r²SCAN+rVV10 predicts that 1T'-TaTe2 [C2/m] has a bulk modulus of 41 GPa.
r²SCAN+U gives RuVO4 [I41md] a formation energy of -1.85 eV per atom.
DFT-r2SCAN gives BaMn2Sb2 [I4/mmm] a shear modulus of 21 GPa and a Young's modulus of 53 GPa.
DFT-r2SCAN predicts that a (012) slab of Hf2Si (dihafnium silicide) [Fddd, orthorhombic] has a surface energy of 2.29 J/m².
DFT-r2SCAN gives Y2Cr3Sn5 [P4/mnc, tetragonal] a volume of 22.8 Å³ per atom.
DFT-r2SCAN gives LiBC2O6 [C2] a formation energy of -1.83 eV per atom.
r²SCAN+rVV10 gives BaIn2Sn2Sb2 [R-3m, rhombohedral] a formation energy of -0.47 eV per atom.
r²SCAN+rVV10, harmonic predicts that B6Sb [R-3m, rhombohedral] has a lowest optical phonon at Γ (negative if imaginary) by r2SCAN of 173 cm⁻¹, a highest phonon at Γ without the LO shift by r2SCAN of 982 cm⁻¹, a lowest phonon among the waves that double the cell (negative if imaginary) by r2SCAN of 94 cm⁻¹, a most imaginary phonon (negative, or 0 if there is none) by r2SCAN of 0 cm⁻¹, a top of the phonon spectrum by r2SCAN of 1000 cm⁻¹ and a mean phonon frequency by r2SCAN of 609 cm⁻¹.